Simulation summary

Crystal, Symmetry, System, Theory, Workfunction [eV]
Ti5Se4, I4/m, "(001) surface, 6.9 Å film", BEEF-vdW, 4.00